Computed values

Crystal & System & Method & Remark & Energy relative to the polar Pca21 phase [meV per formula unit] \\
\hline
t-Hf$_{0.25}$Zr$_{0.75}$O$_{2}$:Y (P42/nmc) with 6.25% Y on the cation sublattice and 1.56% charge-compensating V_O on the O sublattice & stress-free, Zr$_{23}$Hf$_{7}$Y$_{2}$O$_{63}$ SQS supercell, one configuration & DFT-PBEsol & the same calculation in r2SCAN+rVV10 missed its lab check & 8.4 \\
antipolar orthorhombic (Pbca) ZrO2 with Sc on 6.25% of the cation sites, compensating vacancies on 1.56% of the O sites and uncompensated vacancies on 3.12% of the O sites & stress-free, one quasi-random Zr30Sc2O61 cell & DFT-PBEsol & not checked against measurements & -8.9 \\
antipolar o-HfO$_{2}$ (Pbca) with 6.25% of cation sites occupied by Ca and 6.25% by W & stress-free, Hf$_{28}$Ca$_{2}$W$_{2}$O$_{64}$ SQS supercell, one configuration & HSE06 on r²SCAN+rVV10 geometries & not checked against measurements & -10.2 \\
Ag-doped monoclinic HfO$_{2}$ (P21/c) with Ag on 6.25% of cation sites and charge-compensating vacancies on 4.69% of O sites & stress-free, Hf$_{30}$Ag$_{2}$O$_{61}$ SQS supercell, one configuration & DFT-r2SCAN & not checked against measurements & -52.9 \\
tetragonal (P42/nmc) Hf0.5Zr0.5O2 with Mg on 3.12% of the cation sites and Ta on 6.25% of the cation sites & stress-free, one quasi-random Zr15Hf14Ta2MgO64 cell & HSE06 on r²SCAN+rVV10 geometries & the same calculation in r2SCAN+rVV10 missed its lab check; the tetragonal cell is distorted, and is tetragonal only on average & 44.8 \\
antipolar orthorhombic (Pbca) Hf$_{0.5}$Zr$_{0.5}$O$_{2}$ doped with 6.25 cat.% Pr, charge-compensated by oxygen vacancies on 1.56% of the O sites & stress-free, Hf$_{15}$Zr$_{15}$Pr$_{2}$O$_{63}$ SQS supercell, one configuration & HSE06 on r²SCAN+rVV10 geometries & not checked against measurements & -4.3 \\
HfO$_{2}$ in the tetragonal P42/nmc phase with 6.25% magnesium and 12.5% tantalum substitution on the cation sublattice & stress-free, Hf$_{26}$Ta$_{4}$Mg$_{2}$O$_{64}$ SQS supercell, one configuration & DFT-PBEsol & the same calculation in r2SCAN+rVV10 missed its lab check; the tetragonal cell is distorted, and is tetragonal only on average & 52.3 \\
Ca/Ta co-doped orthorhombic Pbcn HfO$_{2}$ with 6.25% Ca and 12.5% Ta on the cation sites & stress-free, Hf$_{26}$Ta$_{4}$Ca$_{2}$O$_{64}$ SQS supercell, one configuration & DFT-PBEsol & not checked against measurements & 44.6 \\
antipolar Pbca phase of ZrO$_{2}$ with 3.12% cation-site Al and 1.56% anion-site Cl substitution & stress-free, Zr$_{31}$AlO$_{63}$Cl SQS supercell, one configuration & r²SCAN+rVV10 & not checked against measurements & -2.4 \\